With r²SCAN ΔSCF on r²SCAN+rVV10 geometries, we obtain for a surface N atom (bonded to 2 Si, and to C of the adsorbate; 0.4 Å below the adsorbate-free surface's top heavy atom) beside intact adsorbed CO2 on clean β-Si$_{3}$N$_{4}$(0001) surface (coverage 0.67 × 10¹⁴ cm⁻²) (remark: its lab check passed, but had no case like this; the surface is metastable, as it has a lower form) a N 1s core-level binding energy (CLBE, from the surface's pre-adsorption vacuum level, aligned to one measured peak) of 404.66 eV, a binding energy offset of the nitrogen 1s photoemission peak from the substrate's own peak of 2.03 eV, an initial-state component of the N 1s binding energy shift with respect to the substrate line of 1.51 eV and a final-state component of the N 1s CLS (referenced to the substrate line) of 0.52 eV.

With PBEsol ΔSCF on r²SCAN+rVV10 geometries, we obtain for an N atom (in C8H26N4Sn; bonded to 2 C and Sn) of reacted Sn(NMe2)4 (turned into C8H26N4Sn (with H2 from the slab, on Ge)) on Si0.5Ge0.5(100), with OH on each dimer's Si and H on its Ge, on alternate sides of the row (coverage 0.82 per nm²) (remark: its lab check passed, but had no case like this; one random arrangement of the alloy; other products may be lower) a N 1s core-level binding energy (CLBE, from the surface's pre-adsorption vacuum level, aligned to one measured peak) of 402.55 eV.

Calculations on an N atom (bonded to 2 H and N, and to Ga of the surface; donating an H bond to N; one of 2 alike) of intact adsorbed N2H4 on bare GaN(10-10) (coverage 1.01 per nm²) with r²SCAN ΔSCF on r²SCAN+rVV10 geometries (remark: its lab check passed, but had no case like this) yield a N 1s core-level binding energy (CLBE, from the surface's pre-adsorption vacuum level, aligned to one measured peak) of 406.44 eV, a binding energy offset of the nitrogen 1s photoemission peak from the substrate's own peak of 4.65 eV, an initial-state component of the N 1s binding energy shift with respect to the substrate line of 3.21 eV and a final-state component of the N 1s CLS (referenced to the substrate line) of 1.44 eV.

With HSE06 ΔSCF on r²SCAN+rVV10 geometries, we obtain for an N atom (in C8H24N4Ta; bonded to 2 C and Ta; N-C 1.45 to 1.46 Å, N-Ta 2.04 Å) of the adsorbed product of the step Ta(NMe2)5 → Ta(NMe2)4* + NMe2* on bare Ge(100) in the p(2×2) buckled-dimer reconstruction (coverage 0.78 × 10¹⁴ cm⁻²) (remark: its lab check passed, but had no case like this; the product may have lower forms) a N 1s core-level binding energy (CLBE, from the surface's pre-adsorption vacuum level, aligned to one measured peak) of 403.25 eV.

Calculations on an N atom (in C10H30N5Ta; bonded to 2 C and Ta, and to Hf of the surface; N-C 1.47 Å, N-Ta 2.32 Å, N-surface Hf 2.16 Å) of reacted Ta(NMe2)5 (split into C8H24N4Ta (on Hf and O) and C2H6N (on Hf)) on bare monoclinic HfO2(001) (coverage 0.95 per nm²) with HSE06 ΔSCF on r²SCAN+rVV10 geometries (remark: its lab check passed, but had no case like this; the surface is metastable, as it has a lower form; includes a rearrangement of the slab; other products may be lower) yield a N 1s core-level binding energy (CLBE, from the surface's pre-adsorption vacuum level, aligned to one measured peak) of 403.65 eV.

Calculations on an N atom (bonded to 2 H and C, and to Al of the surface; donating an H bond to O) of intact adsorbed aniline on Al$_{2}$O$_{3}$(0001) (α phase, hydroxylated, terminal OH: 5.1 nm⁻², bridging OH: 5.1 nm⁻²) (coverage 0.73 × 10¹⁴ cm⁻²) with HSE06 ΔSCF on r²SCAN+rVV10 geometries (remark: at best metastable, as a reacted form is lower; a bond of the surface opens) yield a N 1s core-level binding energy (CLBE, from the surface's pre-adsorption vacuum level, aligned to one measured peak) of 406.68 eV.

With r²SCAN ΔSCF on r²SCAN+rVV10 geometries, we obtain for an N atom (bonded to 2 Si and 2 Ti of the surface) of reacted Co(CO)3(NO) (split into C3CoO3 (on Si and Ti), N (on Si and Ti) and O (on Si and Ti)) on bare, unpassivated (001) surface of the C54 polymorph of TiSi$_{2}$ (coverage 0.64 × 10¹⁴ cm⁻²) (remark: its lab check passed, but had no case like this; the thin slab distorts; the surface is metastable, as it has a lower form; other products may be lower) an E$_{B}$(N 1s) (E$_{F}$ = 0, calibrated to one experimental line) of 396.82 eV.

Calculations on an N atom (in C8H22N2Si; bonded to 2 H, C and Si) of reacted SiH2(NHtBu)2 (turned into C8H23N2Si (with H from the slab, on Ru)) on Ru(0001) surface with a monolayer of hydrogen adsorbed at fcc hollow sites (coverage 0.63 × 10¹⁴ cm⁻²) with RPBE ΔSCF on r²SCAN+rVV10 geometries (remark: its lab check passed, but had no case like this; other products may be lower) yield an E$_{B}$(N 1s) (E$_{F}$ = 0, calibrated to one experimental line) of 400.85 eV.

Calculations on an N atom (in C12H30N4W; bonded to 2 C and W) of reacted W(NtBu)2(NMe2)2 (split into C10H24N3W (on N and Ta) and C2H6N (on Ta)) on bare, distorted (100) surface of cubic TaN (coverage 0.65 × 10¹⁴ cm⁻²) with PBEsol ΔSCF on r²SCAN+rVV10 geometries (remark: its lab check passed, but had no case like this; the thin slab distorts; the surface is metastable, as it has a lower form; the slab is probably too thin, so it may be 0.4 eV off; other products may be lower; the hole is probably overscreened in this small cell) yield an E$_{B}$(N 1s) (E$_{F}$ = 0, calibrated to one experimental line) of 398.94 eV and a binding energy offset of the nitrogen 1s photoemission peak from the substrate's own peak of 0.30 eV.

Calculations on a surface N atom (bonded to 2 H and Si, and to Hf of the adsorbate; level with the adsorbate-free surface's top heavy atom) beside intact adsorbed HfCl4 on (101) surface of α-cristobalite SiO$_{2}$ with NH$_{2}$ at a coverage of 4.9 nm⁻² (coverage 0.61 × 10¹⁴ cm⁻²) with HSE06 ΔSCF on r²SCAN+rVV10 geometries (remark: its lab check passed, but had no case like this; one of several forms of this termination; the surface is metastable, as it has a lower form) yield a N 1s core-level binding energy (CLBE, from the surface's pre-adsorption vacuum level, aligned to one measured peak) of 404.03 eV.

Calculations on an N atom (in C6H18HfN3; bonded to 2 C and Hf; one of 3 alike) of the adsorbed product of the step Hf(NMe2)4 → Hf(NMe2)3* + NMe2* on pristine InAs(110) (coverage 0.64 × 10¹⁴ cm⁻²) with PBEsol ΔSCF on r²SCAN+rVV10 geometries (remark: its lab check passed, but had no case like this; the product may have lower forms) yield a N 1s core-level binding energy (CLBE, from the surface's pre-adsorption vacuum level, aligned to one measured peak) of 402.97 eV.

With RPBE ΔSCF on r²SCAN+rVV10 geometries, we obtain for an N atom (bonded to N and O, and to Co of the surface) of intact adsorbed N2O on pristine Co(0001) (coverage 1.19 × 10¹⁴ cm⁻²) (remark: at best metastable, as a reacted form is lower) an E$_{B}$(N 1s) (E$_{F}$ = 0, calibrated to one experimental line) of 399.23 eV.